## Zr2Sn3Se10 (space group C2/m)
r²SCAN+D3(BJ) results
mean distance from Zr to its 6 nearest neighbours: 2.707 Å

## (100)-oriented C1 Ge2 Si3 surface (space group I-4m2), 5.5 Å film
DFT (PBE) results
density of states within about 0.2 eV of the Fermi level: 0.440 states/eV per atom

## full-Heusler TiRu2Al, point defect Si_Al, 1 in 8
DFT-LDA results
substitution energy: -0.74 eV

## rutile SnO2 (space group P42/mnm), (100) surface, 9.7 Å film
r²SCAN+D3(BJ) results
ionization energy: 8.42 eV
measured: SnO2 (P42/mnm): ionisation energy 8.6 eV

## Cs4HfZrI12 (space group R-3m), neutral I vacancy (next to 1 Hf), 36-atom cell
DFT (PBEsol) results
mean outward shift of the defect site's first shell of neighbours: 0.363 Å
largest shift of a host atom: 0.440 Å

## chalcopyrite CdGeP2
DFT (PBEsol) results
formation energy: -0.10 eV per atom
measured: formation enthalpy -97.2 kJ/mol

## (11-20)-oriented alpha-GeTe surface, 6.3 Å film
DFT (PBEsol) results
ionization energy: 5.01 eV

## Mo1 S4 Se4 W3 (space group Pmm2), neutral point defect W_S (next to 1 Mo and 2 W), 24-atom cell, from the pure elements
DFT-LDA results
remark: doubtful: it includes the strain energy of another functional's geometry
formation energy: 6.83 eV